Computed values

Compound & Symmetry & Case & Method & Remark & Result \\
\hline
InP(110)-supported Al_5 cluster (bare support) & - & - & r²SCAN+rVV10 & this method missed its lab check; reactions weren't searched for, so a lower one may exist & ΔE (surface-bond-breaking vs lowest-energy intact configuration) -0.14 eV \\
perovskite SrTiO₃ with 1 Sr replaced by La and 1 Ti by Al in a supercell of 4 formula units & - & lowest-energy configuration sampled, (110) thin film at +2% biaxial epitaxial strain, space group P1, a ≤ b in pseudocubic notation, monodomain at 0 K and constant strain & DFT (PBEsol) & the same calculation in r2SCAN+rVV10 missed its lab check; functionals disagree on how polar it is; for one orientation of the dopants; the cell is polar, so this may be a frozen ferroelectric's response; omits the quantum motion that keeps real SrTiO3 non-polar & mean static relative permittivity 124; zero-frequency dielectric constant for E ⊥ film plane 89.2; static dielectric constant along a 138; static dielectric constant along b 94.4; c-axis static dielectric constant 141 \\
interstitial C at the Σ11 (113)[1-10] symmetric tilt grain boundary in L12 Al3Sc & - & one solute atom per 1.11 nm² & DFT (PBEsol) & not checked against measurements & solute-induced change in the work of separation per solute atom in the Rice-Wang model, lowest-energy site on either fracture surface (negative = embrittling) -0.28 eV \\
reaction AlH(Cp)* → AlH* + (Cp)* on Al-terminated θ-CuAl2(001) & - & - & optB88-vdW//rev-vdW-DF2 & the same calculation in rev-vdW-DF2 missed its lab check & activation energy from the adsorbed reactant 0.30 eV \\
a-InGaZnO (In:Ga:Zn = 2:1:1) & - & In atom (bonded to 5 O; 3.18 Å from the defect) at interstitial H (charge -1; as a hydroxyl; nearest metals Zn at 2.3 Å, In at 2.6 Å, In at 2.7 Å, In at 3.0 Å and In at 3.0 Å) & r2SCAN meta-GGA & such values missed their lab check, which had only other elements; a learned potential made the glass; it may ionize in a larger cell; metals trap two of the electrons, and in HSE06 such forms are almost never as stable as charge +1 & C_Q(¹¹⁵In) 226 MHz; asymmetry parameter of the nuclear quadrupole interaction 0.58 \\
a-SiO₂ slab with 4.1 surface OH per nm² & - & RuO4 adsorbed on a full inhibitor layer of trimethoxy(phenyl)silane (bound by SiPh(OMe)3 + H* → SiC8H11O2* + CH4O; 2.1 per nm²), less one molecule per cell,, lateral cell area: 1.45 nm² & transition-state theory on optB88-vdW//r²SCAN+rVV10 & not checked against measurements; one patch of a glass that a learned potential made; the reference layer relaxed to a lower form; the slab has a lower form; with estimated vibrations & Arrhenius activation energy of molecular desorption at 250 °C 0.56 eV; log10 k_des (k_des in s⁻¹) for desorption of the intact molecule at 150 °C 8.7; log10 k_des (k_des in s⁻¹) for desorption of the intact molecule at 250 °C 10.0; log10 k_des (k_des in s⁻¹) for desorption of the intact molecule at 350 °C 10.8 \\
interstitially incorporated Nb in amorphous TaN & - & relaxation started from the biggest holes in the network, averaged over sites & PBEsol on r²SCAN geometries & not checked against measurements; a learned potential made the glass & solution energy with bulk niobium as the reference state -0.19 eV \\
glassy AlF₃ & - & reaction Al* + 3 F* + H2(g) → Al vacancy + AlHF2(g) + HF(g) at a top Al atom (originally bonded to 5 F), lateral cell area of 1.39 nm² & ωB97M-V//r²SCAN+rVV10 & r2SCAN+rVV10 missed its lab check on which materials etch; one site of one small amorphous model & net reaction energy per atom removed 5.71 eV \\
Si₂H₆* + Cl* → SiH₃SiH₂* + HCl* on Rh(111) predosed to 4.0 Cl per nm² & - & simulation cell of 1.01 nm² in the surface plane & optB88-vdW//rev-vdW-DF2 & not checked against measurements; it may split as it lands; an adsorbed state may be short-lived; a bond is so stretched that an adsorbate may be little more than its pieces & reaction energy with each species adsorbed separately -1.82 eV \\
H-covered 4H-SiC(000-1) with bilayer steps & - & reaction SiCl2(g) + H* → SiHCl2* (insertion in a surface bond) at a surface Si atom at a step's edge, 2.62 nm² cell & r²SCAN+rVV10 & - & ZPE shift of the forward reaction barrier, from the adsorbed state -0.01 eV; ZPE correction to the apparent activation barrier, measured from the separated reactants -0.01 eV; zero-point energy correction to the adsorption energy before reaction 0.00 eV; zero-point correction to ΔE_rxn, from the separated reactants to the product 0.05 eV \\
gas-phase dissociative ionization e⁻ + GeH3(NHtBu) → GeH2(NHtBu) + H⁺ + 2 e⁻ & - & - & PBE0-D3(BJ)//ωB97X-D3(BJ) & not checked against measurements & thermodynamic energy threshold E_thr at 0 K 16.87 eV \\
monoclinic hafnium(IV) oxide & P2₁/c & complex formed by a hydrogen interstitial and a hydrogen interstitial, total magnetic moment 0 μB for q = 0 and 1 μB for q = -1 & DD-r²SCAN & one charge is never the lowest (negative U); one vibration describes it poorly; such values missed their lab check & dimensionless Huang–Rhys coupling constant S for the defect relaxing in charge state 0 from its charge -1 geometry 20; effective vibrational quantum ħΩ at charge 0 along the generalized coordinate Q between charge states 0 and -1 83 meV; effective vibrational quantum ħΩ at charge -1 along the generalized coordinate Q between charge states 0 and -1 67 meV \\
reaction Ru(cod)* → Ru* + cod* on Ru(0001) & - & cod: 1,5-cyclooctadiene & optB88-vdW//rev-vdW-DF2 & the same calculation in rev-vdW-DF2 missed its lab check; DFT didn't follow the whole path & activation energy from the adsorbed reactant 1.39 eV \\
a Si dangling bond (backed by three Si) near the interface of HfO2 on Si(001) & - & 0.7 Å into the Si from interface 2, the lower (001) face of Si against HfO2, total charge 0, reaction: Si-H → bare Si + H in a nearby bond & r2SCAN meta-GGA & one path at one site in one model; the same calculation in HSE06 missed its lab check & energy barrier from the initial state to the transition state 1.82 eV \\
otherwise H-covered Si(110) & - & band of the bend of SiH bonded to three Si (4 modes per cell) at the reacting site before the step SiH2Cl2(g) → SiHCl2* + H* (at two bonded surface atoms (bare Si and bare Si)), 1.3 nm² cell & r²SCAN+rVV10 & not checked against measurements; this method's intensities are noisy on Si and Ge, and weak ones by twofold or more & infrared intensity per cell for polarization perpendicular to the surface 2.5 km/mol \\
F_O in amorphous In-Ga-Zn-O (In:Ga:Zn = 2:2:1) & - & at the oxygen site with four indium nearest neighbours at 2.10, 2.11, 2.16 and 2.65 Å prior to defect formation & HISS & a learned potential made the glass; not checked against measurements; one site in one model; includes a lasting rearrangement of the glass & Ec − ε(+/−) -0.12 eV \\
HBr adsorbed on Mo(110) precovered with 6.2 I per nm² & - & 1.12 nm² cell & rev-vdW-DF2 & - & sum of net atomic Bader charges over the adsorbate -0.13 e; ΔΦ_ads -0.04 eV; largest harmonic frequency of the adsorbed species 1379 cm⁻¹ \\
bare Mo(110) versus amorphous SiO2 with 4.1 OH per nm² & - & initial uptake of bis(tert-butylimido)bis(dimethylamido)molybdenum after the inhibitor ethanol (100 Pa; a full layer wherever it stays), precursor at 10 Pa & transition-state theory on rev-vdW-DF2//r²SCAN+rVV10 (no better than guessing on published processes) & this method missed its lab check on sticking probabilities; first steps on ideal surfaces, not a film's selectivity; one patch of a glass that a learned potential made; the limits are for a further step that takes 1 s or no time; the slab has a lower form; this approach missed its lab check on selectivity; uptake on Mo(110) is rough; uptake on SiO2 may be too high & lower limit of log10 of the uptake-rate ratio Mo(110)/SiO₂ at 150 °C -42.2; lower limit of log10 of the uptake-rate ratio Mo(110)/SiO₂ at 250 °C -36.3; lower limit of log10 of the uptake-rate ratio Mo(110)/SiO₂ at 350 °C -32.3; upper limit of the common logarithm of the uptake rate on Mo(110) divided by that on SiO₂, 150 °C -25.7; upper limit of the common logarithm of the uptake rate on Mo(110) divided by that on SiO₂, 250 °C -22.8; upper limit of the common logarithm of the uptake rate on Mo(110) divided by that on SiO₂, 350 °C -20.7 \\
t-Hf₀.₅Zr₀.₅O₂:Ga (P42/nmc) with 6.25% Ga on the cation sublattice and 1.56% charge-compensating V_O on the O sublattice & - & lattice-matched to the polar phase's (001) plane under -2% biaxial strain, own minimum-energy orientation, cation disorder from a single Hf₁₅Zr₁₅Ga₂O₆₃ SQS & r²SCAN+rVV10 & this method missed its lab check; the tetragonal cell is distorted, and is tetragonal only on average & energy above the polar Pca2_1 film 4.8 meV per formula unit \\
interstitially incorporated Cu in amorphous Ge₂As₃Se₅ & - & ground-state site in each structural model, averaged over models & HSE06 on r²SCAN geometries & not checked against measurements; a learned potential made the glass; the guest binds to a flaw of the glass in some cells; charge or spin leaves the guest in some cells; inside a band & ε(2+/+) − Ev -0.05 eV \\
(100) HfF₄ & - & reaction Hf(CH3)4* → Hf vacancy + Hf(CH3)4(g) at a top Hf atom (originally bonded to 6 F), lateral cell area of 1.52 nm² & ωB97M-V//r²SCAN+rVV10 & not checked against measurements & energy to desorb the etch product 2.42 eV \\
a-InGaZnO (In:Ga:Zn = 4:2:3) & - & In atom (bonded to 5 O; 3.74 Å from the defect) at an O vacancy holding two H (charge 0; as two H on metals; the missing O was bonded to 3 In; nearest metals In at 1.9 Å, In at 2.2 Å, In at 2.3 Å, Zn at 2.9 Å and Zn at 3.2 Å) & HSE06 on r²SCAN geometries & such values missed their lab check, which had only other elements; a learned potential made the glass & C_Q(¹¹⁵In) 346 MHz \\
missing oxygen atom in amorphous In-Ga-Zn oxide with In, Ga and Zn in the atomic ratio 4:1:1 & - & mean over sites, Fermi level at the conduction band minimum, against ½O₂ & r2SCAN meta-GGA & a learned potential made the glass; not checked against measurements; some of its traps are shallow in r2SCAN, and may ionise in a larger cell & formation energy at charge 0 3.65 eV \\
boron–potassium neutral-atom pair in isolation & - & lowest potential curve found, separated-atom asymptote set to zero & scalar-relativistic Hartree-Fock & not checked against measurements & interatomic potential at 1.3 Å 10.48 eV; interatomic potential at 1.4 Å 7.858 eV; interatomic potential at 1.5 Å 5.991 eV; interatomic potential at 1.6 Å 4.557 eV; interatomic potential at 1.8 Å 2.469 eV; interatomic potential at 2 Å 1.133 eV \\